{"compound": "NiF2(110) surface", "system": "reaction Ni* + 2 F* + TMEDA(g) → Ni vacancy + NiF2(TMEDA)(g) (TMEDA = tetramethylethylenediamine) at a top Ni atom (originally bonded to 5 F), surface unit cell of 1.20 nm²", "method": "RPBE//r²SCAN+rVV10", "remark": "not checked against measurements; another spin state is close in energy", "overall reaction energy per atom removed [eV]": 1.46}
{"compound": "isolated slab with 8 metal-atom layers built from bulk ferroelectric Pca21 HfO2 in the (101) orientation", "system": "polarized along c, with F⁻ adsorbates on the positive surface and fluorine substituted for oxygen on the negative, each at a coverage of 1 per 36 Å²", "method": "one-shot HSE06 on r²SCAN+rVV10 orbitals and geometries", "remark": "not checked against measurements; the bare film is only metastable", "energy change from the bare film (per pair of charges put on the faces, taking up HF and giving off H2O, negative if favorable) [eV]": -4.099, "change in ionisation energy from the bare film (from the bulk band edge, mean of both faces) [eV]": 0.61}
{"compound": "Hf", "space_group": "P63/mmc", "system": "dissolved Y", "method": "RPBE on r²SCAN geometries", "remark": "the same calculation in r2SCAN missed its lab check on differences between solutes", "equilibrium activation energy of diffusion by vacancies, from its most stable site [eV]": 3.06}
{"compound": "NH2/H-terminated AlN(10-10) (one NH2 on each top-layer Al, one H on each top-layer N)", "system": "surface N atom (bonded to Al, and to Ta of the adsorbate; accepting 2 H bonds from N; level with the adsorbate-free surface's top heavy atom) beside the adsorbed product of the step N-H* + N-Ta(NH2)4* → (N)2Ta(NH2)3* + NH3 (earlier: TaCl5 binds at N-H and loses Cl as HCl, then NH3 replaces the grafted group's Cl with NH2, releasing HCl (four times)), adsorbate coverage of 1.08 per nm²", "method": "r²SCAN+rVV10", "remark": "one NH2 had gained or lost an atom beforehand, which the equation doesn't show; the product may have lower forms", "bond length N-Al [Å]": 1.81, "bond length N-Ta (to the adsorbate) [Å]": 1.80, "shortest hydrogen-bond length from H to its acceptor (accepted from N) [Å]": 2.24}
{"compound": "hydroxylated bixbyite-type Y2O3(111) (3.1 bridging OH nm⁻²)", "system": "band of the symmetric Mo-O stretch of O bonded to Mo and Y (one mode per cell) at the reacting site after the step O-H* + MoO2Cl2 → O-MoO2Cl* + HCl, 1.9 nm² supercell", "method": "rev-vdW-DF2", "remark": "the product may have lower forms", "mean length of the stretching bonds [Å]": 1.738}
{"compound": "gaseous NbCl4(OtBu)", "system": "name: (tert-butoxo)tetrachloroniobium", "method": "ωB97M-V//ωB97X-D3(BJ)", "change in the anion's energy on relaxing from the neutral's geometry [eV]": -0.38}
{"compound": "Ga-Zn-O in the amorphous phase (Ga:Zn at. ratio 2:1)", "system": "Ga atom (bonded to 4 O; 2.95 Å from the defect) at an O vacancy holding two H (charge +2; as one H on metal and a hydroxyl; the missing O was bonded to 2 Ga and 1 Zn; nearest metals Zn at 1.7 Å, Ga at 1.8 Å, Ga at 3.1 Å, Ga at 3.3 Å and Ga at 3.3 Å)", "method": "HSE06 on r²SCAN geometries", "remark": "such values missed their lab check; a learned potential made the glass; includes a lasting rearrangement of the glass", "quadrupole coupling C_Q of ⁷¹Ga [MHz]": -19.3}
{"compound": "O vacancy near the o-Hf0.5Zr0.5O2(100)/a-Al2O3 interface", "system": "z = 3.4 Å into a-Al2O3 (z = 0 at interface 1), bonding neighbors: 3 Al", "method": "HSE06", "remark": "one site in one model; the defect moves or rebonds away from this site", "net spin moment (charge state +2) [μB]": 0.00, "shortest distance across the vacancy, Al-Al (charge state +2) [Å]": 2.91}
{"compound": "bare Mo(110)", "system": "C atom (bonded to 3 H and Al) of intact adsorbed AlHMe2, coverage 0.89 per nm²", "method": "PBEsol ΔSCF on r²SCAN+rVV10 geometries", "remark": "not checked against measurements; partly dissociated, with a bond stretched by over 18%; at best metastable, as a reacted form is lower", "core-level C 1s binding-energy shift (relative to C bonded to 3 H and Al in gaseous AlHMe2, after adding the adsorbate-free surface's work function) [eV]": -1.44}
{"compound": "I41/amd TiO2 (anatase) as a freestanding (101) slab 6 cation layers thick", "system": "(2×1) surface supercell, unpassivated, 1 Be_Ti + 1 V_O per 39 Å², dopants in the top cation layer", "method": "r²SCAN+rVV10", "remark": "not checked against measurements", "mean change on doping in the bond vectors of cation layer 1 (counted from the face near the dopants) [Å]": 0.47, "mean change on doping in the bond vectors of cation layer 2 (counted from the face near the dopants) [Å]": 0.11, "mean change on doping in the bond vectors of cation layer 3 (counted from the face near the dopants) [Å]": 0.05, "mean change on doping in the bond vectors of cation layer 4 (counted from the face near the dopants) [Å]": 0.02, "mean change on doping in the bond vectors of cation layer 5 (counted from the face near the dopants) [Å]": 0.01, "mean change on doping in the bond vectors of cation layer 6 (counted from the face near the dopants) [Å]": 0.01}
{"compound": "vacant O site near the interface of SiO2 on both polar faces of GaN", "system": "1.4 Å into amorphous SiO2 from interface 2 (N face, (000-1), of GaN)", "method": "HSE06", "remark": "one site in one model; a metastable level; this method missed its lab check", "transition level above valence band of GaN (+1/0) [eV]": 1.28}
{"compound": "tetragonal P42/nmc ZrO2", "system": "coherent with the (011) plane of the polar phase at -1% biaxial strain, in its own most stable orientation", "method": "PBEsol", "remark": "the same calculation in r2SCAN+rVV10 missed its lab check", "energy relative to the polar Pca21 film [meV per formula unit]": 22.5}